Formula & Space group & System & Theory & Remark & Result \\
\hline
ruthenium monosilicide & Pm-3m, cubic & Rh substitutional on Ru, chemical-potential range limited by precipitation of the pure elements or by vacancies forming spontaneously, without other compounds as competing phases & PBEsol on r2SCAN geometries & not checked against measurements & solution energy of Rh under Ru-rich conditions, relative to bulk Rh -0.32 eV; solution energy of Rh under Si-rich conditions, relative to bulk Rh -1.24 eV \\
initially bare Si(111), with adatoms and rest atoms (2×2), after adsorbing 2.0 HF per nm² & - & reaction HF(g) → HF(surface, split or whole), 1.53 nm² cell & HSE06//r2SCAN+rVV10 & r2SCAN+rVV10 missed its lab check on metals; a rebuilt layer, which a real surface needn't reach & mean ΔE$_{rxn}$ from zero up to this coverage -3.19 eV; incremental reaction energy, averaged from 0.7 per nm² up to this coverage -3.21 eV \\
polar orthorhombic (Pca21) ZrO2 with Er on 6.25% of the cation sites and compensating vacancies on 1.56% of the O sites & - & (111) film at +2% biaxial strain, one quasi-random Zr30Er2O63 cell, uniform polarization reversal with the polar and spacer layers swapping roles & DFT (PBEsol) & not checked against measurements & ΔE$_{sw}$ (switching barrier) 15.6 meV per formula unit; energy difference between the reversed and initial states at fixed dopant positions 8.9 meV per formula unit; P$_s$ along c (ΔP/2) 41.5 μC/cm² \\
monoclinic hafnium oxide & - & defect pair of a Si substitutional on Hf and a W substitutional on Hf, spin-polarized, total moment 1 μB at charge state +1 and 2 μB at charge state 0, not the lowest-energy structure but a metastable one at charge state 0 & r2SCAN meta-GGA & the host also self-traps holes; such energies were too low in their lab check & E$_{em}$ for hole capture at q = 0 (vertical, if radiative) 2.41 eV; vertical photoionisation energy for hole release from charge state +1 4.18 eV \\
amorphous mixed oxide of indium, gallium and zinc in the atomic proportions 10:1:1 & - & O atom (bonded to 3 In and 1 Zn; 2.47 Å from the defect) at an O vacancy with one H 3.6 Å away (charge -1; as H on metal; the missing O was bonded to 3 In and 1 Zn; the metals nearest to the vacant site are In at 1.7 Å, In at 2.0 Å, In at 2.3 Å, In at 3.5 Å and In at 3.9 Å) & LAK on r2SCAN geometries & such values missed their lab check; a learned potential made the glass; it may ionize in a larger cell; metals trap two of the electrons, and in HSE06 such forms are almost never as stable as charge +1 & nuclear quadrupole coupling constant C_Q of ¹⁷O 2.80 MHz \\
4H-SiC & P63mc & C on Si's site next to Mg on Si's site, 4H polytype, charge +1, Cs symmetry, local vibrational mode: the highest of 4, mainly a stretch of C-C & r2SCAN meta-GGA & the ground state's spin is unsure & ¹²C→¹³C isotope shift of the harmonic frequency for the defect's C atom -25.1 1/cm; ¹²C→¹³C isotope shift of the harmonic frequency for one C atom 1.43 Å from the defect's C -19.6 1/cm \\
clean silver (111) surface & - & ordered monolayer of the carboxylic acid C12H24O2 (R-COOH → RCOO* + ½ H2, R = undecyl), 2-molecule cell, 5.56 molecules/nm² & rev-vdW-DF2 & this kind of calculation missed its lab check; such changes were mostly too negative & ΔWF upon coating -0.27 eV \\
cubic yttrium oxide & Ia-3, cubic & defect pair of an Al substitutional on Y and an Al substitutional on Y, charge +1, spin 1/2, on the Y site with 6 O at a mean 2.28 Å and the Y site with 6 O at a mean 2.28 Å, about C1 symmetry, nucleus: Y with 6 O at 2.21 to 2.50 Å, 2.5 Å from the atom with the most spin, mean of 2 alike & PBEsol on HSE06 geometries & a lower, rearranged state exists & Voronoi atomic spin population ρ -0.005 electrons \\
aqueous cleavage of the Si-P bond of Si(OH)3-PH2 (a cluster model of phosphorus-doped silicon) by F⁻ & - & associative pathway, 3 additional explicit waters, etchant concentration 1 mol/L & r2SCAN-D4/SMD//B3LYP-D4 & this method missed its lab check & overall free-energy barrier ΔG‡ (25 °C, largest climb from the reactants or any earlier minimum) 32.9 kJ mol⁻¹; log10 of the reaction rate per bond in 1/s from the Eyring equation at 25 °C with 1 M etchant 7.0 \\
fragmentation of surface-bound Al(CH$_3$)$_3$ into surface-bound Al(CH$_3$)$_2$ and CH$_3$ on aluminum-terminated Al$_3$Ti(110) with 17.1 predeposited aluminum atoms per square nanometer & - & in-plane cell area 1.4 nm² & optB88-vdW//rev-vdW-DF2 & this method puts whole depositions too far uphill & ΔE of reaction with adsorbates at infinite separation 0.01 eV \\
gaseous Ag(MeCp) & - & name: (methylcyclopentadienyl)silver & binary-encounter-Bethe (BEB) theory on G0W0 levels//ωB97X-D3(BJ) & not checked against measurements & maximum total electron ionization cross section σ$_{max}$ 22.6 Å²; electron impact energy at maximum σ$_{ion}$ 72 eV \\
molybdenum monocarbide & P-6m2, hexagonal & titanium impurity atoms dissolved, chemical-potential range limited by precipitation of the pure elements or by vacancies forming spontaneously, without other compounds as competing phases & optB86b-vdW on r2SCAN geometries & the same calculation in r2SCAN missed its lab check & equilibrium E$_a$ for Mo-vacancy-assisted diffusion from the ground-state site, Mo-rich 8.87 eV; equilibrium activation energy for diffusion by the Mo vacancy mechanism, relative to its most stable site (C-rich limit) 8.42 eV \\
B4 zinc oxide & - & Tc substitutional on Zn, spin state with total moment 2 μB for defect charge +3 and 1 μB for defect charge +2 & HISS & the spin is unsure; such barriers missed their lab check, and real ones can be far lower & Marcus electron-capture barrier, q = +3 0.24 eV; E$_b$,p (classical, CC diagram, q = +2 before capture) 0.11 eV; Marcus activation energy for hole capture by the defect in charge state +2 0.09 eV \\
amorphous In-Ga oxide (In:Ga = 1:1) & - & In atom (bonded to 5 O; 3.96 Å from the defect) at interstitial H (charge -1; as H on metal; nearest metals Ga at 1.7 Å, In at 1.9 Å, Ga at 2.9 Å, Ga at 3.0 Å and In at 3.5 Å) & LAK on r2SCAN geometries & such values missed their lab check, which had only other elements; a learned potential made the glass; usually not the lowest form at this charge & ¹¹⁵In C_Q 286 MHz \\
indium phosphide & F-43m, cubic & V_P at an undissociated perfect screw dislocation, Burgers vector 1/2⟨110⟩, line along ⟨110⟩, core structure: glide set, reconstructed with a double period, one defect per 16.7 Å of line & r2SCAN meta-GGA & this method missed its lab check in Si; may include the metastable core's own relaxation & defect–dislocation binding energy at E$_F$ = E$_V$ + 0.25 eV, positive for attraction 1.57 eV; defect–dislocation binding energy at E$_F$ = E$_V$ + 0.93 eV, positive for attraction 1.82 eV \\
gaseous Mg(C9H15BN)2 (C9H15BN has SMILES CC1=CB(N(C)C)C=C(C)[CH-]1) & - & derived from the crystal (space group P21/c, 2 formula units per primitive cell) & rev-vdW-DF2 & - & dipole moment magnitude 0.49 D; minimum harmonic wave number 9 1/cm; average length of the Mg–B bonds 2.454 Å; average length of the Mg–C bonds 2.395 Å \\
polar Pca2_1 Hf$_{0.5}$Zr$_{0.5}$O$_2$(001) slab between the O faces of two IrO$_2$(100) electrodes shorted together & - & 8 cation planes thick, ordered alloy, rutile IrO2 strained to fit the film, abrupt single-domain model, polarization counted from cubic fluorite, with 1 O added for each outermost cation at its top interface, polarized away from the top interface, at the interface that the polarization points away from & r2SCAN+rVV10 & not checked against measurements; the film became distorted at an interface; the film reconstructed here & Hf(film)–O(electrode) contacts per unit interface area 1.3 per nm²; shortest contact distance between film Hf and electrode O atoms 2.26 Å; average length of interfacial contacts between Hf atoms of the film and O atoms of the electrode 2.26 Å; Zr(film)–O(electrode) contacts per unit interface area 3.8 per nm²; shortest contact distance between film Zr and electrode O atoms 2.27 Å; average length of interfacial contacts between Zr atoms of the film and O atoms of the electrode 2.49 Å \\
copper dialuminide & I4/mcm, tetragonal & Cl at a vacancy of Al near Al on Cu's site & DFT (PBEsol) & not checked against measurements & formation energy relative to that of off-center Cl on Cu's site -0.56 eV \\
Ti2CN & I41/amd & Nb migration by the interstitial mechanism, an ordered alloy & optB86b-vdW on r2SCAN geometries & not checked against measurements & diffusion barrier along [010] 1.77 eV; migration barrier in all three dimensions 2.39 eV; solution energy at the highest saddle point, relative to bulk Nb 10.64 eV; ΔE (true interstitial − most stable form, on a host atom's site) 1.26 eV; activation energy for migration as a true interstitial, with no stop on a host atom's site 1.14 eV \\
amorphous oxide of Ga and Zn in the atomic ratio 1:5 & - & O atom (bonded to 4 Zn at 1.93 to 2.03 Å), defect-free, melt-quenched sample 3 & r2SCAN meta-GGA & such values missed their lab check; a learned potential made the glass & nuclear quadrupole coupling constant C_Q of ¹⁷O -1.97 MHz; asymmetry parameter of the nuclear quadrupole interaction 0.49 \\
the aqueous cleavage of the Ge-Ge bond of GeH2(OH)-GeH3 (a cluster model of germanium) by HF2⁻ with NH4⁺ & - & 3 further explicit waters, etchant at 1 mol/L, its parts already together, an alternative to the lowest path found, associative path & LC-ωPBE-D3(BJ)/SMD//B3LYP-D4 & this method missed its lab check; rough, as a constrained structure stands in for a saddle; ωB97M-V's barriers for Ge and SiGe are far above those from measured etch rates & overall free-energy barrier ΔG‡ (25 °C, largest climb from the reactants or any earlier minimum) 150.4 kJ mol⁻¹ \\
IrO2 & P42/mnm & interstitial Cl, another low site, Cl takes a site of O and pushes that atom out, Cl next to 3 Ir and 5 O, host O displaced off the lattice sites, 0.38 Å from the nearest ideal O site & PBEsol on rescaled r2SCAN geometries & not checked against measurements & ZPE-uncorrected site energy measured from the r2SCAN-preferred chlorine site (coordination of 3 Ir and 2 O, host oxygen displaced off the lattice sites) 0.03 eV \\
N_O defect near the interface between amorphous Al$_2$O$_3$ and the amorphous InGaZnO$_4$ beneath it & - & 1.8 Å deep in the a-InGaZnO$_4$ layer measured from interface 2, bonded to 2 In and 2 Zn & TASK & one site in one model; includes a wider rearrangement of the stack; not converged with the cell's size; an unsure charge correction; the same calculation in HSE06 missed its lab check & effective correlation energy U for defect charge q = +4 0.65 eV; effective correlation energy U for defect charge q = +3 -0.19 eV; effective correlation energy U for defect charge q = +2 -0.95 eV \\
cubic diamond (carbon) & - & defect pair of S on a lattice site and S on a lattice site, charge +2, C3v symmetry, atom: the defect's S with the shorter distance to its nearest C, with 3 C and 1 S as neighbours & RPBE at r2SCAN's lattice & - & highest local vibrational mode (LVM) frequency with only this atom allowed to move 730 1/cm \\